wurtzite CdSe [P63mc] (+3% uniaxial strain along [0001]) was studied in DFT (PBEsol), where its lowest optical phonon frequency at Γ (imaginary shown as negative) equals 32.66 1/cm. CdZnO2 [Pmc21] was studied in PET-OMat-S (machine-learned potential), where its lowest optical phonon frequency at Γ (imaginary shown as negative) equals 55.09 1/cm. Within CHGNet 0.3.0 (machine-learned potential), V<sub>3</sub>HfO<sub>8</sub> [Pmm2] is found to have a lowest optical phonon frequency at Γ (imaginary shown as negative) of -266.8 1/cm. ordered GeS<sub>0.5</sub>Te<sub>0.5</sub> [Pm] was studied in DFT (PBE), where its lowest optical phonon frequency at Γ (imaginary shown as negative) equals 56.89 1/cm. Experimentally, unstrained AlF3 (R-3c) has a refractive index of 1.38 (average index). rhombohedral AlF<sub>3</sub> (+3% (0001) biaxial strain, out-of-plane dimension fixed) was studied in DFT (PBEsol), where its lowest optical phonon frequency at Γ (imaginary shown as negative) equals 19.79 1/cm, its average high-frequency dielectric constant equals 1.924, its n<sub>avg</sub> (long-wavelength limit, mean over directions) equals 1.387 and its refractive index difference n<sub>e</sub> − n<sub>o</sub> equals -0.004. Within MEAM (force field), Ni<sub>4</sub>Co<sub>3</sub>Mn<sub>3</sub> [P4mm] is found to have a lowest optical phonon frequency at Γ (imaginary shown as negative) of 55.49 1/cm. AlGaAsSb [P3m1] was studied in DFT (PBEsol), where its lowest optical phonon frequency at Γ (imaginary shown as negative) equals 47.40 1/cm. GaSbTe<sub>3</sub> [Cc] was studied in SevenNet-l3i5 (machine-learned potential), where its lowest optical phonon frequency at Γ (imaginary shown as negative) equals 32.11 1/cm. Within DFT-LDA, ordered GaP<sub>0.75</sub>As<sub>0.25</sub> [P-4m2] (under biaxial strain of -1.6% in the (001) plane) is found to have a lowest optical phonon frequency at Γ (imaginary shown as negative) of 70.95 1/cm. Zn<sub>2</sub>AuMn<sub>3</sub> [P-3m1] was studied in SevenNet-l3i5 (machine-learned potential), where its lowest optical phonon frequency at Γ (imaginary shown as negative) equals 48.57 1/cm. AlSb [F-43m] (+3% biaxial strain in the (001) plane, other dimensions held) was studied in DFT-LDA, where its lowest optical phonon frequency at Γ (imaginary shown as negative) equals 294.2 1/cm. In<sub>2</sub>ZnNi [P-3m1] was studied in DFT (PBEsol), where its lowest optical phonon frequency at Γ (imaginary shown as negative) equals 100.9 1/cm. Within SevenNet-l3i5 (machine-learned potential), YAlO<sub>3</sub> [P3m1] is found to have a lowest optical phonon frequency at Γ (imaginary shown as negative) of 130.7 1/cm. Within r2SCAN meta-GGA, ordered Hf<sub>0.5</sub>Zr<sub>0.5</sub>O<sub>2</sub> [P2<sub>1</sub>/m] (lattice fixed to that of HfTiO<sub>4</sub>) is found to have a lowest optical phonon frequency at Γ (imaginary shown as negative) of 46.22 1/cm, an average high-frequency dielectric constant of 3.138 and a n<sub>avg</sub> (long-wavelength limit, mean over directions) of 1.772. Within PBE+D3(BJ), rhombohedral Bi2Se3 [R-3m] (-0.8% biaxial strain in the (0001) plane) is found to have a lowest optical phonon frequency at Γ (imaginary shown as negative) of 43.15 1/cm. Within PET-OMAD-S+D3(BJ) (machine-learned potential), AlB<sub>5</sub>N<sub>5</sub>P [P3m1] is found to have a lowest optical phonon frequency at Γ (imaginary shown as negative) of -49.21 1/cm. Within DFT (PBEsol), Rb2HfCl6 [Fm-3m] (on the lattice of Cs2HfCl6) is found to have a lowest optical phonon frequency at Γ (imaginary shown as negative) of 23.91 1/cm. Within DFT (PBE), AlMoNbTi [F-43m] is found to have a lowest optical phonon frequency at Γ (imaginary shown as negative) of 166.2 1/cm. Within DFT-LDA, MoSnS<sub>4</sub> [P-6m2] (ε_[0001] = +4.5%, uniaxial) is found to have a lowest optical phonon frequency at Γ (imaginary shown as negative) of -26.80 1/cm. ordered Ta<sub>0.5</sub>Nb<sub>0.5</sub>P [Imm2] was studied in revPBE, where its lowest optical phonon frequency at Γ (imaginary shown as negative) equals 152.7 1/cm. CuIn2 [P-3m1] (at 1 GPa) was studied in DFT (PBEsol), where its lowest optical phonon frequency at Γ (imaginary shown as negative) equals 61.90 1/cm. Within MACE-MPA-0 (machine-learned potential), a 2D sheet of InSbSTe<sub>2</sub> (lattice fixed to that of BiSbSTe<sub>2</sub>) is found to have a lowest optical phonon frequency at Γ (imaginary shown as negative) of 16.91 1/cm. Pb<sub>5</sub>C<sub>3</sub> [Pmm2] was studied in PET-MAD-S 1.6 (machine-learned potential), where its lowest optical phonon frequency at Γ (imaginary shown as negative) equals 15.58 1/cm. A 2D sheet of NiBr<sub>2</sub> was studied in DFT-LDA, where its lowest optical phonon frequency at Γ (imaginary shown as negative) equals 112.9 1/cm.